Calculations on SnNiTe (P213) with r2SCAN yield a bulk elastic modulus of 87 GPa.
Calculations on Fe4Mn3F18 (I-43m) (start: r²SCAN) with spin-polarised G0W0 from r²SCAN yield an E(lowest empty d) − E_CBM (G0W0, r2SCAN starting point) of 0.00 eV.
With r²SCAN+rVV10, we obtain for InPtS4 (P-3) a calculated density of 5.31 g/cc, an energy relative to the most stable decomposition products of 45 meV atom⁻¹ and an atomization energy per atom of 4.01 eV atom⁻¹.
Calculations on TiRuTeO7 (P21/c) with r²SCAN+rVV10 yield a calculated density of 5.97 g/cc, an energy relative to the most stable decomposition products of 1 meV atom⁻¹ and an atomization energy per atom of 5.19 eV atom⁻¹.
Calculations on a Sc2S3(1 0 0) slab (Fddd) with r2SCAN yield an ionization potential (IP) of 5.83 eV.
With r2SCAN, we obtain for AgTa3Si (Cm) an E_form of -0.28 eV atom⁻¹.
With r²SCAN+rVV10, we obtain for Ge3MoSe6 (P3m1) a calculated density of 5.62 g/cc, an energy relative to the most stable decomposition products of 114 meV atom⁻¹, an atomization energy per atom of 3.74 eV atom⁻¹ and a total density of states (TDOS) at EF of 0.11 per eV per atom.
With the RPA on the volume (on r²SCAN's orbitals), we obtain for CsAgI2 (Cmc21) a V_RPA of 40.13 Å3/atom.
Calculations on the (10-10) surface of TiVAs2 (P-3m1) with r2SCAN yield a surface energy of 1.37 J/m^2.
Calculations on Mn4O8H3 (P1) with r²SCAN+U yield a calculated direct gap Eg^dir of 1.15 eV.
With diffusion Monte Carlo on cohesion (with LDA's fixed nodes, against r²SCAN+rVV10), we obtain for Be3As2 (I-42d) a DMC correction to E_coh of -0.42 eV atom⁻¹.
With r2SCAN, we obtain for the (10-12) surface of V3W2B4C3 (P-6m2) a surface energy of 3.22 J/m^2.